Computed values

r²SCAN run on manganese zirconium fluoride (MnZrF6) (P63/mmc, no. 194) finished: net spin moment = 0.00 μ_B/atom
r²SCAN+U run on V3NF3 (P-4m2, no. 115) finished: net spin moment = 0.00 μ_B/atom
r²SCAN run on BaCd(SeO4)2 (P321, no. 150) finished: net spin moment = 0.00 μ_B/atom
r²SCAN0 run on lithium beryllium chloride (LiBeCl3) (C2221, no. 20) finished: net spin moment = 0.00 μ_B/atom
r²SCAN+U run on sodium molybdenum fluoride (Na2MoF6) (C2/m, no. 12) (remark: the magnetic order is undecided) finished: net spin moment = 0.22 μ_B/atom
r²SCAN run on Ca2InTaO6 (P21/c) finished: net spin moment = 0.00 μ_B/atom
r²SCAN+rVV10 run on GeSiS4 (I222) finished: net spin moment = 0.00 μ_B/atom
DFT-LDA run on Gd-Mg-Tl compound Gd2Mg3Tl3 (Cmmm, no. 65) finished: net spin moment = 0.00 μ_B/atom
r²SCAN run on LiBaBr2Cl (Cmcm, no. 63) finished: net spin moment = 0.00 μ_B/atom
r²SCAN+rVV10 run on strontium cobalt molybdenum oxide (Sr2CoMoO6) (R-3, no. 148) finished: net spin moment = 0.00 μ_B/atom
r²SCAN+rVV10 run on calcium beryllium phosphide (CaBe2P2) (P-3m1, no. 164) finished: net spin moment = 0.00 μ_B/atom
HSEsol run on KAcSiS4 (Ama2, no. 40) finished: net spin moment = 0.00 μ_B/atom
r²SCAN+U run on lithium iron fluoride (Li2Fe3F8) (P-1, no. 2) finished: net spin moment = 0.31 μ_B/atom
r²SCAN+rVV10 run on distorted rutile MoO2 finished: net spin moment = 0.00 μ_B/atom
r²SCAN run on sodium iridium sulfide (NaIrS2) (P-3m1, no. 164) finished: net spin moment = 0.00 μ_B/atom
r²SCAN run on barium beryllium antimonide (BaBe2Sb2) (P-3m1, no. 164) finished: net spin moment = 0.00 μ_B/atom